Calculated properties

r2SCAN on r2SCAN+rVV10 geometries predicts that a C atom (bonded to O and S, and to O of the surface) of intact adsorbed COS on (-111)-oriented monoclinic HfO2 after surface hydroxylation (2.3 × 10¹⁴ terminal and 2.3 × 10¹⁴ bridging OH groups/cm²) (0.76 nm⁻² coverage) (remark: at best metastable, as a reacted form is lower) has an atoms-in-molecules (AIM) charge on C in the ground state of 1.14 e.